formula & symmetry & system & functional & remark & electron affinity [eV] \\
\hline
ZrSe2Cl2 & - & F substitutional on Cl (F_Cl) in a sheet, 25% F substitution & WC & - & 4.32 \\
Mn2HfWO8 & Cmmm & (010) surface, 3.5 Å film & r²SCAN & not the ground state & 6.01 \\
Hg3Zn2Te5 (100) surface & #44 & 8.9-Å-thick slab & r²SCAN & - & 3.96 \\
Ga2AlPAs2 (010) surface & #44 & 5.9-Å-thick slab & vdW-DF2 & - & 4.84 \\